DFT results

When triclinic C14H9MnO7 (P-1) is calculated with r2SCAN+rVV10, the Mn 3d electron count per atom (filled states) is 5.9, the VBM-referenced center of mass of the occupied Mn 3d partial DOS is -1.43 eV, the H 1s electron count per atom (filled states) is 0.7, the VBM-referenced center of mass of the occupied H 1s partial DOS is -5.09 eV, the C 2p electron count per atom (filled states) is 2.5 and the VBM-referenced center of mass of the occupied C 2p partial DOS is -4.91 eV.
We ran DFT (r2SCAN) on orthorhombic Ga4Sc2La (Immm) and found that its Ga 4s electron count per atom (filled states) is 1.1, its occupied Ga 4s band centre relative to E_F is -6.48 eV, its Ga 4p electron count per atom (filled states) is 2.4 and its occupied Ga 4p band centre relative to E_F is -2.24 eV.
We ran r2SCAN+rVV10 on triclinic C12H22N6O10 (P-1) and found that its C 2p electron count per atom (filled states) is 2.6, its VBM-referenced center of mass of the occupied C 2p partial DOS is -5.71 eV, its H 1s electron count per atom (filled states) is 0.6, its VBM-referenced center of mass of the occupied H 1s partial DOS is -6.23 eV, its O 2p electron count per atom (filled states) is 4.5 and its VBM-referenced center of mass of the occupied O 2p partial DOS is -3.73 eV.
When Ni2ScSbO6 (R3) is calculated with r2SCAN+U, the Ni 3d electron count per atom (filled states) is 8.2, the VBM-referenced center of mass of the occupied Ni 3d partial DOS is -2.48 eV, the Sc 3d electron count per atom (filled states) is 1.2, the VBM-referenced center of mass of the occupied Sc 3d partial DOS is -3.32 eV, the Sb 5s electron count per atom (filled states) is 0.7 and the VBM-referenced center of mass of the occupied Sb 5s partial DOS is -8.26 eV.
We ran r2SCAN+rVV10 on C2H9BKN (P21/c) and found that its K 3p electron count per atom (filled states) is 6.0, its VBM-referenced center of mass of the occupied K 3p partial DOS is -13.10 eV, its B 2p electron count per atom (filled states) is 2.4, its VBM-referenced center of mass of the occupied B 2p partial DOS is -3.17 eV, its C 2p electron count per atom (filled states) is 3.1 and its VBM-referenced center of mass of the occupied C 2p partial DOS is -5.62 eV.
We ran DFT (r2SCAN) on tetragonal ZrSiAs (P4/nmm) and found that its Zr 4d electron count per atom (filled states) is 3.1, its occupied Zr 4d band centre relative to E_F is -2.32 eV, its Si 3p electron count per atom (filled states) is 2.8, its As 4s electron count per atom (filled states) is 1.6, its occupied As 4s band centre relative to E_F is -10.52 eV and its As 4p electron count per atom (filled states) is 3.5.
When hexagonal In6Pd5La7Ge3 (P-6) is calculated with DFT (r2SCAN), the Ge 4p electron count per atom (filled states) is 2.9 and the occupied Ge 4p band centre relative to E_F is -2.18 eV.
We ran r2SCAN+rVV10 on triclinic C16H21ClNRu (P-1) and found that its N 2p electron count per atom (filled states) is 3.9, its VBM-referenced center of mass of the occupied N 2p partial DOS is -6.41 eV, its H 1s electron count per atom (filled states) is 0.6, its VBM-referenced center of mass of the occupied H 1s partial DOS is -6.22 eV, its Ru 4d electron count per atom (filled states) is 6.7 and its VBM-referenced center of mass of the occupied Ru 4d partial DOS is -2.11 eV.
When AgBiS2 (R-3m) is calculated with r2SCAN+rVV10, the Ag 4d electron count per atom (filled states) is 9.8, the VBM-referenced center of mass of the occupied Ag 4d partial DOS is -3.26 eV, the Bi 6s electron count per atom (filled states) is 2.0, the VBM-referenced center of mass of the occupied Bi 6s partial DOS is -9.79 eV, the Bi 6p electron count per atom (filled states) is 2.1 and the S 3p electron count per atom (filled states) is 4.8.
When triclinic InHg2RbBr8 (P-1) is calculated with r2SCAN+rVV10, the Rb 4p electron count per atom (filled states) is 6.0, the VBM-referenced center of mass of the occupied Rb 4p partial DOS is -9.36 eV, the Hg 5d electron count per atom (filled states) is 10, the VBM-referenced center of mass of the occupied Hg 5d partial DOS is -5.75 eV, the In 5s electron count per atom (filled states) is 0.9 and the VBM-referenced center of mass of the occupied In 5s partial DOS is -5.83 eV.
When HfTiN2 (P4/mmm) is calculated with DFT (r2SCAN), the Hf 5d electron count per atom (filled states) is 2.3, the occupied Hf 5d band centre relative to E_F is -5.06 eV, the Ti 3d electron count per atom (filled states) is 2.5, the occupied Ti 3d band centre relative to E_F is -3.51 eV, the N 2p electron count per atom (filled states) is 4.2 and the occupied N 2p band centre relative to E_F is -5.60 eV.
When rhombohedral PbGeTe2 (R-3m) is calculated with r2SCAN+rVV10, the Te 5s electron count per atom (filled states) is 1.8, the VBM-referenced center of mass of the occupied Te 5s partial DOS is -11.07 eV, the Te 5p electron count per atom (filled states) is 4.3 and the VBM-referenced center of mass of the occupied Te 5p partial DOS is -2.53 eV.
When Pd2As (Cmc21) is calculated with DFT (r2SCAN), the Pd 4d electron count per atom (filled states) is 9.2, the occupied Pd 4d band centre relative to E_F is -3.16 eV, the As 4s electron count per atom (filled states) is 1.7, the occupied As 4s band centre relative to E_F is -11.76 eV, the As 4p electron count per atom (filled states) is 3.4 and the occupied As 4p band centre relative to E_F is -4.60 eV.
We ran DFT (r2SCAN) on rhombohedral CuLi5F8 (R-3m) and found that its Cu 3d electron count per atom (filled states) is 8.7, its VBM-referenced center of mass of the occupied Cu 3d partial DOS is -3.33 eV, its F 2p electron count per atom (filled states) is 5.7 and its VBM-referenced center of mass of the occupied F 2p partial DOS is -1.71 eV.
When monoclinic AuCs4Sb (C2/c) is calculated with DFT (r2SCAN), the Cs 5p electron count per atom (filled states) is 6.0, the VBM-referenced center of mass of the occupied Cs 5p partial DOS is -10.00 eV, the Au 5d electron count per atom (filled states) is 9.9, the VBM-referenced center of mass of the occupied Au 5d partial DOS is -3.59 eV, the Sb 5s electron count per atom (filled states) is 1.8 and the VBM-referenced center of mass of the occupied Sb 5s partial DOS is -7.13 eV.
We ran DFT (r2SCAN) on orthorhombic BiSn5Au4 (Immm) and found that its Au 5d electron count per atom (filled states) is 9.6, its occupied Au 5d band centre relative to E_F is -5.10 eV, its Sn 5s electron count per atom (filled states) is 1.7, its occupied Sn 5s band centre relative to E_F is -6.96 eV, its Sn 5p electron count per atom (filled states) is 2.5 and its occupied Sn 5p band centre relative to E_F is -3.27 eV.